Simulation summary

| Compound | Space group | System | Method | Average volume per atom [A^3/atom] |
|---|---|---|---|---|
| monoclinic Li4Nb4SO7 | Cm | (001) plane strained biaxially by +0.75% | CHGNet 0.3.0 (machine-learned potential) | 11.0 |
| trigonal In2Al4As3Sb3 | P3m1 | - | PET-OMAD-S+D3(BJ) (machine-learned potential) | 26.8 |
| monoclinic Pt2CoNiAl6 | Pm | - | r²SCAN | 14.7 |
| tetragonal La4In2O | I4/mmm | - | HSE06 | 30.2 |